With HSE06, we obtain for the neutral point defect V(Mg) in MgPt₃ [I4/mmm] (32-atom host supercell) a density of states within about 0.4 eV of the Fermi level of 0.536 states/eV per atom.
With PBEsol, we obtain for Co₂RhAg₂Al₅ [Amm2] a density of states within about 0.4 eV of the Fermi level of 0.388 states/eV per atom.
Calculations on Ru substituting for Co (site 1 of 4) in Co4Si5 [P21/m] (1 in 16) with PET-OMat-S (machine-learned potential) (remark: doubtful: it relaxed to a cell whose proportions differ from the given one's by over 8%) yield a substitution energy of 0.39 eV.
With HISS, we obtain for Pt₈AgAu [P2/m] a volume of 15.4 Å³/atom.
With r2SCAN+D3(BJ)-ATM, we obtain for the neutral point defect Oᵢ in Rb₂CdZn₂O₄ [C2/m] (36-atom host supercell) a calculated widest gap near the Fermi level of 1.837 eV and a calculated gap between filled and empty levels of 1.837 eV.
With optPBE-vdW, we obtain for Cs2WClBr5 [I4mm] a density of states within about 0.4 eV of the Fermi level of 0.855 states/eV per atom.
Calculations on the point defect Ca(Mg) (next to 1 Al, 3 Mg and 12 Zn) in Mg₃Zn₈Al [R3m] (8.33% Ca substitution) with PBEsol (remark: doubtful) yield a density of states within about 0.4 eV of the Fermi level of 0.292 states/eV per atom.
With r2SCAN, we obtain for Pd₉In₂Sb [P4/mmm] a lattice constant a of 3.999 Å and a lattice constant c of 12.04 Å.
Calculations on the (010) surface plane of ordered In₀.₈Ga₀.₂P₀.₂As₀.₈ [Cm] (film thickness 6.3 Å) with HSE06 yield an ionization energy of 5.38 eV.
Calculations on the (110) surface plane of RuFeRhGa [F4̄3m] (film thickness 8.4 Å) with PBEsol yield a mean distance to the nearest neighbour of 2.517 Å, a distance between the film's outermost nuclei of 6.590 Å and a shortest distance between two atoms of 2.462 Å.
With r2SCAN, we obtain for the (101̄0) surface plane of Zr₃Co₂PtAl₃ [P6̄2m] (film thickness 6.0 Å) a calculated band gap of 0.00 eV.
Calculations on Bi substituting for Sb (next to 4 Ga) in GaAlAsSb [P3m1] (1 in 9) with r2SCAN yield a lattice constant a of 4.191 Å, a lattice constant c of 20.57 Å, a mean distance from the doped site to its 4 nearest neighbours of 2.673 Å and a change in volume per atom of 0.633 %.
Calculations on the (100) surface plane of BaYBi [I4/mmm] (film thickness 9.8 Å) with r2SCAN yield a density of states within about 0.2 eV of the Fermi level of 1.116 states/eV per atom.
With PBEsol+SOC, we obtain for the (001) surface plane of LaCrS₃ [Pnma] (film thickness 6.5 Å) a net magnetic moment of 0.60 μB/atom.
With PET-OMat-S (machine-learned potential), we obtain for the point defect Lu(Ti) in ramsdellite TiO₂ (1 out of 8) a substitution energy of 0.63 eV.
With PBEsol, we obtain for the (100) surface of MgMnGe [P4/nmm] (5.7 Å film) a surface energy of 1.51 J/m2.